Relaxed structures from a DFT study of the reaction Al(CH3)3* → Al(CH3)2* + CH3* on Al/Sc-terminated Al3Sc(111) precovered with 2.5 Me-amd per nm²

They can include metastable forms and reference structures, such as a clean host or a free molecule. Learned potentials proposed many of the starting structures, and made any amorphous part.

A slab (Al84C20H45N10Sc28), relaxed in rev-vdW-DF2 with the first 56 atoms held:
187
Lattice="15.3199 0 0 -7.66 13.2674 0 0 0 25" pbc="T T F"
Sc 0 0 6
Al 7.66 0 6
Al 2.736 0.948 6
Al 10.396 0.948 6
Sc 5.471 1.895 6
Al 13.131 1.895 6
Al 0.547 2.843 6
Al 8.207 2.843 6
Al 3.283 3.791 6
Sc 10.943 3.791 6
Al -1.641 4.738 6
Al 6.019 4.738 6
Sc 1.094 5.686 6
Al 8.754 5.686 6
Al -3.83 6.634 6
Al 3.83 6.634 6
Al -1.094 7.581 6
Sc 6.566 7.581 6
Al 1.641 8.529 6
Al 9.301 8.529 6
Sc -3.283 9.477 6
Al 4.377 9.477 6
Al -0.547 10.424 6
Al 7.113 10.424 6
Al -5.471 11.372 6
Sc 2.189 11.372 6
Al -2.736 12.32 6
Al 4.924 12.32 6
Al 6.019 0.316 8.364
Al 13.678 0.316 8.364
Al 1.094 1.264 8.364
Sc 8.754 1.264 8.364
Al 3.83 2.211 8.364
Al 11.49 2.211 8.364
Sc -1.094 3.159 8.364
Al 6.566 3.159 8.364
Al 1.641 4.107 8.364
Al 9.301 4.107 8.364
Sc 4.377 5.054 8.364
Al 12.037 5.054 8.364
Al -0.547 6.002 8.364
Al 7.113 6.002 8.364
Al 2.189 6.95 8.364
Sc 9.848 6.95 8.364
Al -2.736 7.897 8.364
Al 4.924 7.897 8.364
Sc 0 8.845 8.364
Al 7.66 8.845 8.364
Al -4.924 9.793 8.364
Al 2.736 9.793 8.364
Al -2.189 10.74 8.364
Sc 5.471 10.74 8.364
Al 0.547 11.688 8.364
Al 8.207 11.688 8.364
Sc -4.377 12.636 8.364
Al 3.283 12.636 8.364
Al -0.542 1.65 10.708
Sc 2.212 2.542 10.746
Al 12.598 3.465 10.711
Sc 7.696 4.405 10.676
Al 2.695 5.379 10.732
Al 10.378 5.415 10.748
Al 5.513 6.315 10.73
Al 1.07 10.115 10.698
Al -3.871 11.057 10.747
Al 3.851 11.059 10.695
Al 6.54 11.986 10.683
Al -6.012 12.944 10.684
Al 1.649 12.99 10.706
Al 4.347 0.591 10.847
Al 7.115 1.581 10.765
Al 9.844 2.471 10.779
Al 4.914 3.537 10.813
Al 0.023 4.421 10.786
Sc -2.176 6.319 10.774
Al 8.222 7.258 10.768
Al -4.405 8.205 10.752
Sc 3.276 8.211 10.808
Al -1.692 9.186 10.752
Al 6.004 9.164 10.774
Sc 8.706 10.121 10.807
Sc 12.098 0.616 10.938
Al 0.525 7.324 10.876
Sc -1.108 11.983 10.89
Sc 15.248 0.022 12.892
Sc 2.201 11.417 12.929
Sc 10.942 3.792 13.018
Al 3.929 6.399 12.992
Al 7.824 0.091 13.096
Al 2.559 0.922 13.107
Al -1.679 4.545 13.058
Al 6.141 4.776 13.069
Al 11.427 6.636 13.121
Al 9.305 8.426 13.061
Al 4.399 9.648 13.07
Al -5.497 11.495 13.101
Sc 5.452 1.947 13.173
Al 0.518 2.849 13.185
Al 8.797 5.679 13.232
Sc 1.057 5.768 13.232
Sc 6.563 7.607 13.238
Al -1.118 7.708 13.184
Al 1.624 8.677 13.25
Sc -3.339 9.511 13.236
Al 10.349 1 13.272
Al 8.242 2.862 13.265
Al -2.84 12.348 13.293
Al 3.166 3.8 13.371
Al -0.531 10.435 13.488
Al 7.124 10.514 13.499
Al 13.133 1.897 13.643
Al 4.922 12.343 13.587
N 4.919 0.428 14.703
N 4.062 2.741 14.744
C 3.695 1.291 14.814
N 1.709 7.501 14.942
N -0.534 6.856 14.963
H 3.678 8.212 15.159
H -2.597 6.629 15.286
N 6.721 8.037 15.424
N -2.91 9.681 15.418
N 7.376 10.26 15.439
H -4.972 9.304 15.486
N -0.714 10.415 15.453
N 13.323 1.488 15.588
H 5.966 6.093 15.562
C 0.663 6.931 15.586
H 3.601 10.861 15.583
H 1.136 11.367 15.582
H 7.699 12.321 15.555
N 4.678 12.648 15.559
H -0.93 3.276 15.694
C 2.931 7.66 15.747
H -1.03 12.943 15.66
H 4.542 4.508 15.764
C -1.657 6.432 15.817
C 5.704 0.209 15.923
C 2.835 0.933 16.023
H 1.909 1.533 16.026
C 4.443 3.433 15.983
H 3.381 6.692 16.02
H -5.103 13.137 15.973
H -1.632 5.358 16.057
C 7.16 9.106 16.088
C -1.808 9.985 16.103
C 12.829 0.424 16.238
C 6.45 6.835 16.212
C -4.116 9.355 16.18
C 0.454 10.799 16.235
C 7.766 11.437 16.209
C 4.035 11.57 16.307
H 5.998 1.151 16.413
C -1.356 2.531 16.382
H 5.41 3.099 16.396
H 7.372 6.359 16.596
H 1.019 9.929 16.624
H -6.509 11.384 16.567
H 2.726 8.239 16.665
H -4.057 8.37 16.682
H -2.503 12.859 16.663
H 3.671 3.324 16.768
H -1.675 7.017 16.751
H -4.357 10.126 16.936
H 4.753 10.99 16.92
H 3.359 1.103 16.983
H -0.521 2.144 16.994
C 0.831 6.379 16.981
H 3.222 11.933 16.958
H 13.25 3.049 17.051
H 1.847 6.007 17.143
H 5.772 7.03 17.065
H 0.202 11.459 17.084
H 7.105 11.618 17.075
H 0.136 5.555 17.169
C 7.427 9.014 17.575
C -1.764 9.861 17.61
C 12.817 0.448 17.749
H 0.636 7.162 17.736
H 7.889 8.048 17.822
H -0.783 9.498 17.947
H 8.09 9.809 17.927
H -2.532 9.177 17.987
H 13.82 0.666 18.141
H 12.153 1.252 18.108
H -1.926 10.842 18.089
H 6.487 9.077 18.15
H 4.819 12.773 18.186
